{"compound": "Hg3S2Se", "space_group": "No. 15", "method": "PBEsol", "elastic Debye temperature θD [K]": 134.5}
{"compound": "tin telluride (SnTe)", "space_group": "No. 62", "system": "-2% biaxial strain in the (100) plane", "method": "r²SCAN+rVV10", "lowest zone-centre optic mode frequency (negative when imaginary) [1/cm]": 20.37}
{"compound": "Ba2GaSbO6", "space_group": "No. 225", "method": "LDA", "lowest zone-centre optic mode frequency (negative when imaginary) [1/cm]": 88.74}
{"compound": "Hf3As4", "space_group": "No. 220", "method": "PET-OMat-S (machine-learned potential)", "GH [GPa]": 50.34, "Hill-averaged Young's modulus [GPa]": 132.5, "C11 [GPa]": 198.8, "C12 [GPa]": 80.76, "C44 [GPa]": 45.25, "Poisson's ratio (Voigt–Reuss–Hill average)": 0.316}
{"compound": "Fr2CsK3Br6", "space_group": "No. 12", "method": "HSE06", "remark": "doubtful: it includes the strain energy of another functional's geometry", "energy of mixing ΔE_mix (reference states: FrKBr2 and CsKBr2, both in space group R-3m) [meV atom⁻¹]": 0.313}
{"compound": "NbCoCu4", "space_group": "No. 216", "method": "PBEsol", "remark": "without LO-TO splitting", "highest-frequency Γ mode without LO–TO splitting [1/cm]": 418}
{"compound": "CdZn3SeTeS2", "space_group": "No. 25", "method": "PBEsol", "lowest zone-centre optic mode frequency (negative when imaginary) [1/cm]": 46.53}
{"compound": "Hf2VMoGa2", "space_group": "P-4m2", "method": "PBEsol", "C33 [GPa]": 301.8, "C44 [GPa]": 96.81, "Poisson's ratio (Voigt–Reuss–Hill average)": 0.344}
{"compound": "Pb2Hg2S3Se", "space_group": "R-3m", "method": "r²SCAN", "cell volume per atom [Å³ per atom]": 24.2}
{"compound": "Ga2Al2B2Sb3P3", "space_group": "C2", "method": "LDA", "remark": "doubtful: it includes the strain energy of another functional's geometry", "E_form [eV/atom]": 0.00}
{"compound": "thortveitite (scandium disilicate)", "method": "B1WC", "calculated VBM–CBM gap [eV]": 6.12}
{"compound": "SrHN", "space_group": "Pnma", "method": "r²SCAN+D3(BJ)", "calculated VBM–CBM gap [eV]": 2.37}
{"compound": "NaAg2InCl6", "space_group": "No. 146", "system": "-4.5% biaxial strain in the (0001) plane, other dimensions held", "method": "r²SCAN", "remark": "without LO-TO splitting", "highest-frequency Γ mode without LO–TO splitting [1/cm]": 302}
{"compound": "BeZnSe2", "space_group": "Pna21", "method": "r²SCAN", "orientationally averaged electronic relative permittivity εr,∞": 5.961, "zero-frequency electronic refractive index (directional average)": 2.442}
{"compound": "Sc6As2PSe3", "space_group": "C2/m", "system": "+1.2% uniaxial strain along [100]", "method": "r²SCAN", "remark": "without LO-TO splitting", "highest-frequency Γ mode without LO–TO splitting [1/cm]": 303}
{"compound": "Zn3HgSSeTe2", "space_group": "No. 8", "method": "HSE06", "electron effective mass [m₀]": 0.11}
{"compound": "Mg3Te2Se", "space_group": "Immm", "method": "vdW-DF2", "cell volume per atom [Å³ per atom]": 26.4}
{"compound": "CaLa2Cd3", "space_group": "No. 123", "method": "r²SCAN", "remark": "without LO-TO splitting", "highest-frequency Γ mode without LO–TO splitting [1/cm]": 151}
{"compound": "La3Y3In2GaGe3", "space_group": "C2", "method": "MACE-MPA-0 (machine-learned potential)", "cell volume per atom [Å³ per atom]": 27.0}
{"compound": "bismuth bromide (BiBr3)", "space_group": "No. 12", "system": "+1% biaxial strain in the (001) plane", "method": "r²SCAN+rVV10", "unit-cell edge length a [Å]": 7.203, "lattice constant b [Å]": 12.47, "cell length c [Å]": 6.798, "crystal density [g cm⁻³]": 5.207, "avg. NN distance rNN [Å]": 2.877, "shortest bond length from Bi to its first coordination sphere [Å]": 2.875, "experiment": "unstrained BiBr3 (P21/c): density = 5.594 g/cm³"}
{"compound": "cubic calcium metagermanate perovskite", "method": "HSE06", "unit-cell edge length a [Å]": 3.731, "crystal density [g cm⁻³]": 5.139, "avg. NN distance rNN [Å]": 2.020, "experiment": "CaGeO3 (perovskite, Pnma): density = 5.17 g/cm³"}
{"compound": "CuAu2Ag6Sn3", "space_group": "No. 12", "method": "PBEsol", "crystal density [g cm⁻³]": 11.36, "avg. NN distance rNN [Å]": 2.861, "unit-cell edge length a [Å]": 10.28, "lattice constant b [Å]": 5.787, "cell length c [Å]": 7.185, "lattice parameter β (conventional cell) [degrees]": 92.31}
{"compound": "As2TeSeCl2", "space_group": "No. 2", "method": "optB88-vdW", "B0 [GPa]": 26}
{"compound": "Ti4Ni4In2SbP", "space_group": "I-4", "method": "PET-OMat-S+D3(BJ) (machine-learned potential)", "GH [GPa]": 73.02, "Hill-averaged Young's modulus [GPa]": 185.8, "C11 [GPa]": 236.9, "C12 [GPa]": 82.74, "C13 [GPa]": 87.11, "C33 [GPa]": 238.4}
{"compound": "SrMg4Sc", "space_group": "No. 216", "method": "HSE06", "B0 [GPa]": 36}
{"compound": "Sn2GeSiO8", "space_group": "Imm2", "method": "GW (G0W0@r²SCAN)", "calculated VBM–CBM gap [eV]": 4.02}
{"compound": "CaCrOSe", "space_group": "No. 31", "method": "PBEsol", "crystal density [g cm⁻³]": 4.355, "avg. NN distance rNN [Å]": 2.111, "unit-cell edge length a [Å]": 3.733, "lattice constant b [Å]": 6.384, "cell length c [Å]": 11.97, "average distance from the Se site to its 3 nearest neighbors [Å]": 2.456}
{"compound": "LaY2Ga", "space_group": "No. 123", "method": "rev-vdW-DF2", "cell volume per atom [Å³ per atom]": 28.6}
{"compound": "Hf4PtCo", "space_group": "P4/mmm", "method": "rMS-RPBEl", "cell volume per atom [Å³ per atom]": 18.4}
{"compound": "In4N2PAs", "space_group": "P3m1", "method": "r²SCAN", "crystal density [g cm⁻³]": 5.909, "avg. NN distance rNN [Å]": 2.313, "unit-cell edge length a [Å]": 3.874, "cell length c [Å]": 12.82, "first-shell ⟨d⟩ at the In site [Å]": 2.355}
{"compound": "ZnIn2SnO6", "space_group": "No. 148", "method": "vdW-DF", "electron effective mass [m₀]": 0.19}
{"compound": "TiPd7", "space_group": "No. 225", "method": "SevenNet-l3i5 (machine-learned potential)", "GH [GPa]": 58.34, "Hill-averaged Young's modulus [GPa]": 158.8, "C11 [GPa]": 234.4, "C12 [GPa]": 168.9, "C44 [GPa]": 85.82, "Poisson's ratio (Voigt–Reuss–Hill average)": 0.361}